At the HSEsol level, a sheet of Zr2S3Se [Pmn21] (2 layers) (remark: doubtful) shows an electron affinity χ of 5.25 eV.